Calculated properties

Q: What does r²SCAN give for Ti2Ni9Al (#123)?
A: The volume-specific absorption cross-section σ_abs/V of a small sphere in H₂O (400–700 nm) is 9.4 μm²/μm³ and the volume-specific absorption cross-section σ_abs/V of a small sphere in H₂O (700–1350 nm) is 2.0 μm²/μm³.

Task: estimate the r²SCAN result for Li4Ca2ThAs4 (#71).
Answer: first-neighbor distance r(Li–As) 2.59 Å, first-neighbor distance r(Th–As) 2.96 Å and first-neighbor distance r(Ca–As) 3.07 Å

Task: estimate the r²SCAN result for Ba12Zn6In (#204).
Answer: closest Zn–Zn contact distance 2.53 Å, first-neighbor distance r(Ba–Zn) 3.41 Å and first-neighbor distance r(Ba–In) 4.10 Å

Task: estimate the r²SCAN result for YCo4Zn (#216).
Answer: real part of the dielectric function at 633 nm -9.4 and optical dielectric constant (imaginary part, 633 nm) 19

Task: estimate the r²SCAN+rVV10 result for ZnIn2Te2S2 (#5).
Answer: calculated E_gap 1.08 eV

Q: What does r²SCAN+U+rVV10 give for Cs2MnAuBr6 (I4/mmm)?
A: The first-neighbor distance r(Mn–Br) is 2.51 Å, the first-neighbor distance r(Au–Br) is 2.59 Å and the first-neighbor distance r(Cs–Br) is 3.77 Å.

Q: What does r²SCAN give for MgNb2Ir3 (#123)?
A: The volume is 15.6 Å3/atom.

Q: What does HSE06 give for CaPtH2F8 (#12)?
A: The calculated E_gap is 4.82 eV.

Q: What does r²SCAN give for Ca8NiAu2 (#12)?
A: The elastic modulus c11 is 51.6 GPa, the elastic modulus c12 is 19.6 GPa, the elastic modulus c13 is 20.6 GPa, the elastic modulus c22 is 43.7 GPa, the elastic modulus c23 is 22.4 GPa and the elastic modulus c33 is 37.6 GPa.

Q: What does r²SCAN give for ScPdAgGa (#216)?
A: The reflectivity (450 nm) is 35 %, the reflectivity (550 nm) is 40 %, the reflectivity (633 nm) is 62 % and the reflectivity (650 nm) is 65 %.

Q: What does r²SCAN+rVV10 give for Ag2(SH)Cl (P4mm)?
A: The mean net atomic charge of Ag from Bader analysis is 0.52 e, the mean net atomic charge of H from Bader analysis is 0.01 e, the mean net atomic charge of S from Bader analysis is -0.37 e and the mean net atomic charge of Cl from Bader analysis is -0.67 e.

Task: estimate the r²SCAN result for Ca3Ag4Si4 (Immm).
Answer: elastic modulus c44 40.5 GPa, elastic modulus c55 26.9 GPa and elastic modulus c66 34.4 GPa

Task: estimate the r²SCAN result for TiFe6Ga (#123).
Answer: Im ε_inter at ħω = 3 eV 17 and Im ε_inter at ħω = 5 eV 7.0

Q: What does r²SCAN give for Ba4SrIn (#123)?
A: The mean net atomic charge of Ba from Bader analysis is 0.50 e, the mean net atomic charge of Sr from Bader analysis is -0.38 e and the mean net atomic charge of In from Bader analysis is -1.61 e.

Task: estimate the r²SCAN result for Mg5Ir (#12).
Answer: mean atoms-in-molecules (AIM) basin volume for Mg 12.0 Å^3 and mean atoms-in-molecules (AIM) basin volume for Ir 54.5 Å^3

Task: estimate the r²SCAN+rVV10 result for K5PaS5 (#12).
Answer: calculated E_gap 2.19 eV